First-principles data

We ran DFT (LDA) on a perovskite cell of 8 BaZrO<sub>3</sub> units with co-substitution of 1 Ba by Na and 1 O by F (lowest arrangement found, stress-free, space group Amm2, pseudocubic axes a ≤ b ≤ c) (remark: not checked against measurements; its symmetry isn't settled; includes local shifts around the defects) and found that its mean polar displacement of Zr along a is 0.002 Å, its mean polar displacement of Zr along b is 0.002 Å, its mean polar displacement of Zr along c is 0.000 Å and its ionic polarization from formal charges is 0.3 μC/cm².

When a perovskite cell of 8 BaZrO<sub>3</sub> units with co-substitution of 1 Zr by In and 1 O by F (lowest arrangement found, stress-free, space group Pm, pseudocubic axes a ≤ b ≤ c) is calculated with DFT (LDA) (remark: not checked against measurements; includes local shifts around the defects), the mean polar displacement of Zr along a is 0.001 Å, the mean polar displacement of Zr along b is 0.020 Å and the mean polar displacement of Zr along c is 0.000 Å.

When a perovskite cell of 8 SrZrO<sub>3</sub> units with co-substitution of 1 Sr by Na and 1 O by F (lowest arrangement found, stress-free, space group Pm, pseudocubic axes a ≤ b ≤ c) is calculated with DFT (LDA) (remark: not checked against measurements; includes local shifts around the defects), the mean polar displacement of Zr along a is 0.027 Å, the mean polar displacement of Zr along b is 0.009 Å and the mean polar displacement of Zr along c is 0.000 Å.